DFT results

compound & system & functional & remark & log10 of the reaction probability per collision from the gas (300 °C, if the layer doesn't block it) \\
\hline
bond-breaking step H2O* → OH* + H* on chlorine-precovered molybdenum (110), 5.3 Cl nm⁻² & in-plane cell area 1.12 nm² & harmonic transition-state theory on rev-vdW-DF2 & this method missed its lab check on clean surfaces' barriers; any barrier to entering the layer is left out & -3.5 \\
step HCOOH* → HCO* + OH* on the (211) surface of rhodium precovered with 1.7 (EtCp) per nm² & in-plane cell area 1.78 nm² & harmonic transition-state theory on r²SCAN+rVV10//rev-vdW-DF2 & the same calculation in rev-vdW-DF2 missed its lab check on clean surfaces' barriers; any barrier to entering the layer is left out; the slab's lower magnetic state isn't used & 0.0 \\
reaction Ir(EtCp)(chd)* → Ir(cyclo[CH2CHCHCHCHCH])(EtCp)* + H* on Ir(211) precovered with 7.7 CO per nm² & 1.82 nm² cell, chd: 1,3-cyclohexadiene & harmonic transition-state theory on RPBE//rev-vdW-DF2 & may be too fast, as any rise to the separated fragments isn't counted & -37.5 \\
reaction RuCp2* → Ru(cyclo[CCHCHCHCH])(Cp)* + H* on Ru(0001) precovered with 3.8 CO per nm² & in-plane cell area 1.59 nm² & harmonic transition-state theory on optB88-vdW//rev-vdW-DF2 & the same calculation in rev-vdW-DF2 missed its lab check on clean surfaces' barriers; any barrier to entering the layer is left out; may be too fast, as any rise to the separated fragments isn't counted & 0.0 \\